formula, space group, system, functional, remark, net magnetic moment of the simulation cell (spin only) [μ_B], largest local magnetic moment (spin contribution) [μ_B]
Ga3Al4N7, C2/m, "neutral Ga vacancy (site 2 of 2), 42-atom cell", LDA, "doubtful: the moment doesn't fit the electron count, so bands are partly filled on this k-mesh", 1.494, 0.136
rubidium tin chloride (RbSn2Cl5), "I4/mcm, #140", "substitutional Ga impurity at the Sn site, dopant: Ga, 12.5%", PBEsol, -, 1, 0.377
lithium iron chloride (LiFeCl4), "I-4, #82", "substitutional Pb impurity at the Li site, on 1 of 5 sublattice sites", r2SCAN, -, 24, 3.902
tantalum oxide (Ta2O5), "Cmmm, #65", "substitutional Pd impurity at the Ta site, dopant: Pd, 25%", MS2, -, 1, 0.283